Simulation summary

K2PbHgCl6 in R3, #146, barium atom occupying a potassium lattice site (site 2 of 2), 1 in 6 by DD-RSH-CAM (remark: doubtful) → calculated maximum gap around the Fermi energy 2.066 eV
Li2MgMnF6 in R3, Cd substituting for Li (site 1 of 2), 1 in 8 by DD-RSH-CAM → calculated maximum gap around the Fermi energy 5.426 eV, calculated energy gap between occupied and unoccupied states 3.477 eV, net magnetic moment of the simulation cell (spin only) 21 Bohr magnetons, maximum atom-resolved spin moment 4.537 Bohr magnetons